DFT results

## Nb4V3Mn11 [P-3m1]
PBEsol results
remark: the magnetic order is undecided
magnetization M: 0.10 μB/atom

## Au4MoTe4 [P21]
r2SCAN+rVV10 results
cell volume per atom: 27.5 Å3/atom